polar Pca2₁ phase of ZrO2 with 6.25 cat.% Sc and 6.25 cat.% Ta, no applied stress, one SQS realization with cell contents Zr28Sc2Ta2O64 / HSE06 hybrid DFT (remark: not checked against measurements) / a-axis lattice parameter 5.258 Å / cell parameter b 5.041 Å / c-axis lattice parameter 5.071 Å
LaRh3Si2 in P6/mmm / r2SCAN meta-GGA / a-axis length 5.623 Å / c-axis lattice parameter 3.637 Å
polar orthorhombic (Pca21) HfO2, (101) film, ε_xx = ε_yy = +1% / r²SCAN+rVV10 (remark: not checked against measurements) / a-axis lattice parameter 5.235 Å / cell parameter b 5.069 Å / c-axis lattice parameter 5.048 Å
rutile-based superlattice of TiO2 and SiO2 layered parallel to the (001) plane, 3/1 cation-layer stacking, stress-free Amm2 structure, axes of the ideal rutile cell, a ≤ b / DFT-LDA (remark: not checked against measurements) / cell length a 4.450 Å / unit-cell edge length b 4.450 Å / c-axis lattice constant 2.874 Å / formula-unit volume 28.46 Å3 / largest deviation of α, β or γ from 90° 0.1 degrees